Task: estimate the HSE06 result for SiGe (P21/m, #11).
Answer: mean atomic volume 21.4 Å³/atom

Task: estimate the HSE06 result for In2Cu2TeSeS2 (P1, #1).
Answer: mean atomic volume 24.5 Å³/atom